First-principles data

AlV4Mo5 [P4/mmm, #123] / PET-OMAD-S (machine-learned potential) / G_Hill: 47.16 GPa / Hill Young's modulus EH: 131.3 GPa / c11: 295.9 GPa / c12: 151.2 GPa / c13: 167.8 GPa / c33: 254.3 GPa
Cd4S2SeTe [P3m1] / PET-MAD-S 1.6 (machine-learned potential) / G_Hill: 15.79 GPa / Hill Young's modulus EH: 42.86 GPa / c11: 72.84 GPa / c12: 40.50 GPa / c13: 36.63 GPa / c33: 78.68 GPa
GaAl4N2As3 [I-4m2, #119] / SG4 / G_Hill: 49.36 GPa / Hill Young's modulus EH: 128.0 GPa / c11: 182.2 GPa / c12: 66.22 GPa / c13: 78.91 GPa
HgGeS [Pmn2_1, #31] / PET-OMAD-S (machine-learned potential) / G_Hill: 10.76 GPa / Hill Young's modulus EH: 28.00 GPa / ν_VRH: 0.301 / longitudinal acoustic velocity (polycrystalline average): 2.242 km/s / polycrystalline transverse sound velocity: 1.197 km/s / Debye temperature from elastic wave velocities: 141.0 K
Ca2Ir3Pb [R-3m, #166] / MACE-MPA-0 (machine-learned potential) / G_Hill: 35.76 GPa / Hill Young's modulus EH: 97.21 GPa / c11: 191.6 GPa / c12: 100.2 GPa / c13: 89.86 GPa / c33: 125.0 GPa
Mn4Co2SiGe [P-4m2] / PET-OMat-S (machine-learned potential) / G_Hill: 101.4 GPa / Hill Young's modulus EH: 259.9 GPa / c11: 353.6 GPa / c12: 85.15 GPa / c13: 154.7 GPa / c33: 286.2 GPa
W2SSe3 [P3m1] / r2SCAN+D3(BJ) / G_Hill: 41.07 GPa / Hill Young's modulus EH: 99.13 GPa / c11: 217.0 GPa / c12: 46.09 GPa / c13: 11.22 GPa
Na2ZrSeO6 [R-3], on the lattice of Na2ZrTeO6 / MACE-MPA-0 (machine-learned potential) / G_Hill: 51.73 GPa / Hill Young's modulus EH: 130.2 GPa / c11: 169.3 GPa / c12: 47.02 GPa / c13: 55.45 GPa / c33: 152.8 GPa
CsKZn2Bi2 [P-3m1, #164] / PET-OMat-S (machine-learned potential) / G_Hill: 12.36 GPa / Hill Young's modulus EH: 29.80 GPa / c11: 48.98 GPa / c12: 11.57 GPa / c13: 4.24 GPa / c33: 24.50 GPa
MgAuSb [P6_3mc, #186] / MACE-MPA-0 (machine-learned potential) / G_Hill: 10.17 GPa / Hill Young's modulus EH: 28.58 GPa / c11: 73.73 GPa / c12: 55.48 GPa / c13: 31.60 GPa / c33: 70.33 GPa
LaIn2BiSe4 [P2/m, #10] / PBEsol / G_Hill: 19.08 GPa / Hill Young's modulus EH: 49.17 GPa / ν_VRH: 0.288 / longitudinal acoustic velocity (polycrystalline average): 3.175 km/s / polycrystalline transverse sound velocity: 1.731 km/s / Debye temperature from elastic wave velocities: 186.8 K
Rb2SnH5F [I4mm, #107] / PET-MAD-S 1.6 (machine-learned potential) / G_Hill: 8.02 GPa / Hill Young's modulus EH: 20.26 GPa / c11: 27.68 GPa / c12: 7.89 GPa / c13: 7.94 GPa / c33: 25.63 GPa
InGa2BSb4 [P-4m2] / MACE-MPA-0 (machine-learned potential) / G_Hill: 22.19 GPa / Hill Young's modulus EH: 58.31 GPa / c11: 81.80 GPa / c12: 21.86 GPa / c13: 46.13 GPa / c33: 86.30 GPa
WFe2Ni [P4/mmm, #123] / MACE-MPA-0 (machine-learned potential) / G_Hill: 124.6 GPa / Hill Young's modulus EH: 323.3 GPa / c11: 388.0 GPa / c12: 184.3 GPa / c13: 219.5 GPa / c33: 377.4 GPa
Nb3Cr2Mo4 [P-3m1, #164], with the lattice vectors of Nb3W2Mo4 / MACE-MPA-0 (machine-learned potential) / G_Hill: 62.44 GPa / Hill Young's modulus EH: 167.1 GPa / c11: 252.8 GPa / c12: 112.8 GPa / c13: 150.2 GPa / c33: 218.0 GPa
TiV2Mo [Immm] / MACE-MPA-0 (machine-learned potential) / G_Hill: 34.79 GPa / Hill Young's modulus EH: 97.46 GPa / ν_VRH: 0.401 / longitudinal acoustic velocity (polycrystalline average): 5.543 km/s / polycrystalline transverse sound velocity: 2.256 km/s / Debye temperature from elastic wave velocities: 308.9 K
NiGe4 [P3121] / SevenNet-0 (machine-learned potential) / G_Hill: 16.68 GPa / Hill Young's modulus EH: 46.63 GPa / c11: 94.22 GPa / c12: 63.00 GPa / c13: 67.59 GPa / c33: 105.8 GPa
Ba2UCrO6 [Fm-3m] / MACE-MPA-0 (machine-learned potential) / G_Hill: 69.70 GPa / Hill Young's modulus EH: 178.8 GPa / ν_VRH: 0.283 / longitudinal acoustic velocity (polycrystalline average): 5.570 km/s / polycrystalline transverse sound velocity: 3.066 km/s / Debye temperature from elastic wave velocities: 414.4 K
BaPbTe2 [P4/mmm, #123] / r2SCAN / G_Hill: 18.52 GPa / Hill Young's modulus EH: 47.21 GPa / c11: 61.03 GPa / c12: 35.24 GPa / c13: 9.50 GPa
Cd5SSeTe3 [Cm, #8] / Stillinger-Weber (force field) / G_Hill: 24.59 GPa / Hill Young's modulus EH: 62.96 GPa / ν_VRH: 0.280 / longitudinal acoustic velocity (polycrystalline average): 3.754 km/s / polycrystalline transverse sound velocity: 2.075 km/s / Debye temperature from elastic wave velocities: 219.8 K
TlBiS2 [R3m] / r2SCAN / G_Hill: 18.24 GPa / Hill Young's modulus EH: 47.31 GPa / c11: 70.60 GPa / c12: 28.08 GPa / c13: 23.56 GPa
Sr3Sc2O5Te [P4/mmm, #123] / PBEsol / G_Hill: 47.92 GPa / Hill Young's modulus EH: 121.8 GPa / c11: 174.9 GPa / c12: 97.87 GPa / c13: 46.46 GPa
Ti4PbC3 [P63/mmc] / PET-OMAD-S (machine-learned potential) / G_Hill: 104.1 GPa / Hill Young's modulus EH: 256.5 GPa / c11: 331.8 GPa / c12: 97.57 GPa / c13: 80.96 GPa / c33: 264.9 GPa
Fr2KInCl6 [Fm-3m] / PET-MAD-S 1.6 (machine-learned potential) / G_Hill: 9.59 GPa / Hill Young's modulus EH: 25.07 GPa / c11: 47.56 GPa / c12: 8.77 GPa / c44: 5.73 GPa / ν_VRH: 0.307
TaNb2W4Mo [R-3m, #166] / MACE-MPA-0 (machine-learned potential) / G_Hill: 105.3 GPa / Hill Young's modulus EH: 282.8 GPa / c11: 434.7 GPa / c12: 221.8 GPa / c13: 246.7 GPa / c33: 391.4 GPa
Co2In3 [P-3m1] / r2SCAN (remark: doubtful) / G_Hill: 54.79 GPa / Hill Young's modulus EH: 138.1 GPa / c11: 162.2 GPa / c12: 68.32 GPa / c13: 46.79 GPa / c33: 216.5 GPa
CoRu2Ag [P4/mmm, #123] / PET-OMat-S (machine-learned potential) / G_Hill: 68.49 GPa / Hill Young's modulus EH: 182.4 GPa / c11: 297.4 GPa / c12: 125.4 GPa / c13: 144.9 GPa / c33: 214.0 GPa
Sr2RhCdN [P4/mmm, #123] / MACE-MPA-0 (machine-learned potential) / G_Hill: 24.78 GPa / Hill Young's modulus EH: 63.73 GPa / c11: 80.77 GPa / c12: 8.70 GPa / c13: 36.96 GPa / c33: 168.9 GPa
Sr2AsCl [R-3m] / SevenNet-l3i5 (machine-learned potential) / G_Hill: 13.37 GPa / Hill Young's modulus EH: 35.11 GPa / c11: 48.12 GPa / c12: 22.64 GPa / c13: 22.53 GPa / c33: 50.36 GPa
Sc4IrPt2Zn [R-3m, #166] / PET-OMAD-S (machine-learned potential) / G_Hill: 45.55 GPa / Hill Young's modulus EH: 122.2 GPa / c11: 209.3 GPa / c12: 97.82 GPa / c13: 78.89 GPa / c33: 225.8 GPa
CuSbN2 [I-42d, #122] / PBEsol+D3 / G_Hill: 35.21 GPa / Hill Young's modulus EH: 97.32 GPa / c11: 156.7 GPa / c12: 123.3 GPa / c13: 124.4 GPa / c33: 187.4 GPa
Zr2TaVGe2 [Immm, #71] / MACE-MPA-0 (machine-learned potential) / G_Hill: 69.24 GPa / Hill Young's modulus EH: 178.6 GPa / ν_VRH: 0.290 / longitudinal acoustic velocity (polycrystalline average): 5.198 km/s / polycrystalline transverse sound velocity: 2.828 km/s / Debye temperature from elastic wave velocities: 359.1 K